When the aqueous conversion of [Ga(C3H6NO2)(H2O)4]²⁺ (octahedral, singlet, ligand bound by 1 amine N and 1 carboxyl O) to [Ga(C3H7NO2)(OH)(H2O)3]²⁺ (octahedral, singlet, ligand bound by 2 carboxyl O, protonated at amine N) (balanced by liquid water; ligand, in any protonation state: L-alaninate) is calculated with PBE0-D3(BJ)/SMD//B3LYP-D4 with no outer waters (remark: not checked against measurements), the standard Gibbs energy change at 25 °C is 18.7 kJ/mol.
When the aqueous conversion of [In(SO3)(H2O)5]⁺ (pentagonal bipyramidal, singlet, ligand bound by 2 O) to [In(SO3)(H2O)4]⁺ (octahedral, singlet, ligand bound by 2 O) (balanced by liquid water; ligand, in any protonation state: sulfite) is calculated with r²SCAN-D4/SMD//B3LYP-D4 with no outer waters (remark: not checked against measurements), the standard Gibbs energy change at 25 °C is 5.0 kJ/mol.
When the aqueous conversion of [Pb(C5H7O2)(H2O)3]⁺ (roughly square pyramidal, singlet, ligand bound by 2 carbonyl O) to [Pb(C5H7O2)]⁺ (bent, singlet, ligand bound by 2 carbonyl O) (balanced by liquid water; ligand, in any protonation state: acetylacetonate) is calculated with ωB97M-V/SMD//B3LYP-D4 with no outer waters (remark: not checked against measurements), the standard Gibbs energy change at 25 °C is 6.5 kJ/mol.
When the aqueous conversion of [Ce(C5H7O2)(OH)(H2O)5]⁺ (dodecahedral, doublet, ligand bound by 2 carbonyl O) to [Ce(C5H7O2)(OH)(H2O)4]⁺ (pentagonal bipyramidal, doublet, ligand bound by 2 carbonyl O) (balanced by liquid water; ligand, in any protonation state: acetylacetonate) is calculated with PBE0-D3(BJ)/SMD//B3LYP-D4 with no outer waters (remark: not checked against measurements), the standard Gibbs energy change at 25 °C is -7.6 kJ/mol.
When the aqueous conversion of [Ni(C2H4O7P2)(H2O)4]²⁻ (octahedral, triplet, ligand bound by 2 phosphoryl O, protonated at alcohol O) to [Ni(C2H4O7P2)(H2O)3]²⁻ (square pyramidal, triplet, ligand bound by 2 phosphoryl O, protonated at alcohol O) (balanced by liquid water; ligand, in any protonation state: 1-hydroxyethane-1,1-diphosphonate) is calculated with r²SCAN-D4/SMD//B3LYP-D4 with no outer waters (remark: not checked against measurements), the standard Gibbs energy change at 25 °C is 22.2 kJ/mol.
We ran PBE0-D3(BJ)/SMD//B3LYP-D4 with no outer waters on the aqueous conversion of [Si(C2H2O3)(OH)2(H2O)] (trigonal bipyramidal, singlet, ligand bound by 1 alcohol O and 1 carboxyl O) to [Si(C2H3O3)(OH)3] (tetrahedral, singlet, ligand bound by 1 alcohol O, protonated at carboxyl O) (balanced by liquid water; ligand, in any protonation state: glycolate) (remark: not checked against measurements) and found that its standard Gibbs energy change at 25 °C is -13.3 kJ/mol.
When the aqueous conversion of [Ta(H2PO4)2(OH)3(H2O)] (octahedral, singlet, ligand bound by 2 phosphoryl O, protonated at phosphoryl O ×4) to [Ta(H2PO4)2(OH)3] (octahedral, singlet, ligand bound by 3 phosphoryl O, protonated at phosphoryl O ×4) (balanced by liquid water; ligand, in any protonation state: phosphate) is calculated with PBE0-D3(BJ)/SMD//B3LYP-D4 with no outer waters (remark: not checked against measurements), the standard Gibbs energy change at 25 °C is 24.7 kJ/mol.
When the aqueous conversion of [Ni(C2H4NO2)(H2O)4]⁺ (octahedral, triplet, ligand bound by 1 O on N and 1 carbonyl O, protonated at amide N) to [Ni(C2H4NO2)(H2O)5]⁺ (octahedral, triplet, ligand bound by 1 carbonyl O, protonated at amide N) (balanced by liquid water; ligand, in any protonation state: acetohydroxamate) is calculated with r²SCAN-D4/SMD//B3LYP-D4 with no outer waters (remark: not checked against measurements; a structure keeps a stray imaginary mode), the standard Gibbs energy change at 25 °C is 24.9 kJ/mol.
When the aqueous conversion of [Cr(C3H2O4)(H2O)4]⁺ (octahedral, quartet, ligand bound by 2 carboxyl O) to [Cr(C3H3O4)(OH)(H2O)4]⁺ (octahedral, quartet, ligand bound by 1 carboxyl O, protonated at carboxyl O) (balanced by liquid water; ligand, in any protonation state: malonate) is calculated with PBE0-D3(BJ)/SMD//B3LYP-D4 with no outer waters (remark: not checked against measurements), the standard Gibbs energy change at 25 °C is 34.3 kJ/mol.
When the aqueous conversion of [Ag(C3H4N2)(H2O)3]⁺ (roughly tetrahedral, singlet, ligand bound by 1 ring N, protonated at ring N) to [Ag(C3H4N2)(H2O)2]⁺ (T-shaped, singlet, ligand bound by 1 ring N, protonated at ring N) (balanced by liquid water; ligand, in any protonation state: pyrazole) is calculated with LC-ωPBE-D3(BJ)/SMD//B3LYP-D4 with no outer waters (remark: not checked against measurements), the standard Gibbs energy change at 25 °C is -11.0 kJ/mol.
When the aqueous conversion of [Cu(C2H4NO2)(H2O)4]⁺ (octahedral, doublet, ligand bound by 1 amine N and 1 carboxyl O) to [Cu(C2H4NO2)(H2O)3]⁺ (square pyramidal, doublet, ligand bound by 1 amine N and 1 carboxyl O) (balanced by liquid water; ligand, in any protonation state: glycinate) is calculated with ωB97M-V/SMD//B3LYP-D4 with no outer waters (remark: not checked against measurements), the standard Gibbs energy change at 25 °C is -1.6 kJ/mol.
We ran LC-ωPBE-D3(BJ)/SMD//B3LYP-D4 with no outer waters on the aqueous conversion of [Mg(H2PO4)(H2O)5]⁺ (octahedral, singlet, ligand bound by 1 phosphoryl O, protonated at phosphoryl O ×2) to [Mg(H2PO4)(H2O)4]⁺ (trigonal bipyramidal, singlet, ligand bound by 1 phosphoryl O, protonated at phosphoryl O ×2) (balanced by liquid water; ligand, in any protonation state: phosphate) (remark: not checked against measurements) and found that its standard Gibbs energy change at 25 °C is 9.7 kJ/mol.